First-principles data

At the r2SCAN level, trigonal In6P3As2Sb (P3m1) (remark: doubtful: it includes the strain energy of another functional's geometry) shows an E_form of -0.33 eV per atom.
At the PBE+D3(BJ) level, hexagonal NbWS4 (P-6m2) shows an E_form of -1.04 eV per atom.
According to PBE, cubic TiNi2Al (Fm-3m) has an E_form of -0.63 eV per atom.
At the PET-OMat-S (machine-learned potential) level, rhombohedral Fe3Pb2 (R-3m) shows an E_form of 0.29 eV per atom.